ωB97M-V/SMD//B3LYP-D4 run on OH⁻-induced splitting of GaCl₂(H₂O)-SbH₂ (GaSb model cluster) at its Ga–Sb bond under aqueous conditions, hydrolytic pathway, 1 M etchant, 3 added explicit waters (remark: this method missed its lab check; the metal has fewer neighbors than in many solids, so may react far more easily than its film; the metal may hold too few waters; ωB97M-V's barriers on metals are below measured ones) finished: gas-phase electronic contribution to ΔG‡ at 25 °C = 244.3 kJ/mol, continuum solvation contribution to ΔG‡ at 25 °C = -63.2 kJ/mol, ΔZPE‡ at 25 °C = -15.1 kJ/mol, thermal enthalpy term ΔH‡_therm of the Gibbs energy of activation at 25 °C = -3.8 kJ/mol, −TΔS‡ at 25 °C = 8.7 kJ/mol